{"formula": "Hf4NbN5", "sg": "I4/mmm", "xc": "PET-OMat-S (machine-learned potential)", "remark": "without LO-TO splitting", "highest optical phonon frequency at Γ [cm-1]": 564}
{"formula": "L12 Au3Ni", "sg": "Pm-3m", "case": "at 2 GPa", "xc": "PET-OMat-S (machine-learned potential)", "remark": "without LO-TO splitting", "highest optical phonon frequency at Γ [cm-1]": 166}
{"formula": "W3CrO12", "sg": "Pmm2", "xc": "SevenNet-l3i5 (machine-learned potential)", "remark": "without LO-TO splitting", "highest optical phonon frequency at Γ [cm-1]": 1038}
{"formula": "BaSrZr2Se6", "sg": "P-6m2", "xc": "PET-OMat-S (machine-learned potential)", "remark": "without LO-TO splitting", "highest optical phonon frequency at Γ [cm-1]": 283}